Computed values

hydrogen transfer from adsorbed CH₂OH to the Si-terminated (101̄1) surface of hexagonal MoSi₂ to form adsorbed HCHO was studied in harmonic transition-state theory on rev-vdW-DF2 (remark: this method missed its lab check on barriers; the surface itself rearranges), where its log10(k_1/s⁻¹), forward step, T = 200 °C equals 7.6, its log10(k_1/s⁻¹), forward step, T = 300 °C equals 8.6 and its log10(k_1/s⁻¹), forward step, T = 400 °C equals 9.3.
Within r²SCAN, an O atom (bonded to 1 In, 1 Ga and 2 Zn; 3.36 Å from the defect) at an O vacancy (charge +2; the missing O was bonded to 1 In, 1 Ga and 1 Zn; nearest metals Ga at 2.1 Å, Zn at 2.1 Å, In at 2.5 Å, Ga at 3.0 Å and Zn at 3.4 Å) in amorphous form of InGaZnO₄ (remark: such values missed their lab check; a learned potential made the glass) is found to have a C_Q(¹⁷O) of -2.62 MHz and an asymmetry parameter of the nuclear quadrupole interaction of 0.70.
Within r2SCAN with HSE06 band edges, Fe_Ti in anatase TiO₂ (under the most favourable growth conditions for the dopant, Δμ_Fe = -2.59 eV and Δμ_Ti = -7.8 eV relative to the elemental phases) (remark: not checked against measurements) is found to have a formation energy at the VBM for charge state +1 of -0.15 eV, a formation energy at the VBM for charge state 0 of 1.33 eV, a formation energy at the VBM for charge state -1 of 2.88 eV and a defect formation energy E^f for a mid-gap Fermi level of 1.06 eV.
CH₂C(O)CHC(CH)O* + O* -> CH₂C(O)CHC(C)O* + OH* on Ru (0001) was studied in harmonic transition-state theory on RPBE//rev-vdW-DF2, where its log10(k_f/s⁻¹) at 200 °C, per site at unit coverages equals -1.3, its log10(k_f/s⁻¹) at 300 °C, per site at unit coverages equals 1.3, its log10(k_f/s⁻¹) at 400 °C, per site at unit coverages equals 3.1 and its log10 of the reverse rate constant in s⁻¹ at 300 °C, per site at unit coverages equals 5.0.
the gas-phase dissociative electron attachment e⁻ + Rh(Me-amd) → Rh + Me-amd⁻ (Me-amd: N,N'-dimethylacetamidinato) was studied in ωB97M-V//ωB97X-D3(BJ) (remark: not checked against measurements; a ground state's spin is unsure; an atom's spin-orbit lowering may be too small), where its thermodynamic threshold (T = 0 K) equals 1.33 eV.
Within r²SCAN, an O atom (bonded to 1 In, 1 Ga and 2 Zn; 3.21 Å from the defect) at interstitial H (charge +1; as a hydroxyl; nearest metals Zn at 2.4 Å, Ga at 2.4 Å, Ga at 2.5 Å, Ga at 2.5 Å and Zn at 2.6 Å) in a-In–Ga–Zn–O with cation ratio In:Ga:Zn = 1:3:6 (remark: such values missed their lab check; a learned potential made the glass; includes a lasting rearrangement of the glass) is found to have a C_Q(¹⁷O) of -3.33 MHz and an asymmetry parameter of the nuclear quadrupole interaction of 0.85.
substrate-free 1L 2H-MoTe₂ with one S adatom was studied in dielectric-dependent range-separated hybrid r2SCAN (remark: the defect holds the carrier little better than the perfect sheet does; a charge is only barely stable; such values missed their lab check), where its E(-/0) - E_VBM equals 1.75 eV, its E_CBM - E(-/0) equals 0.15 eV and its absolute (0/-1) transition level (vacuum level = 0) equals -3.65 eV.
HfCl4 adsorbed on a full inhibitor layer of 1,2,4-triazole (bound by triazole + OH* → C2H2N3* + H2O; 3.4 per nm²), less one molecule per cell, on amorphous SiO2 with 4.1 OH per nm² (1.45 nm² cell, gas at 10 Pa) was studied in transition-state theory on ωB97M-V//r2SCAN+rVV10 (remark: not checked against measurements; one patch of a glass that a learned potential made; the slab has a lower form; with estimated vibrations), where its log10 θ_eq of the intact molecule at 250 °C, neglecting reactions equals 0.0.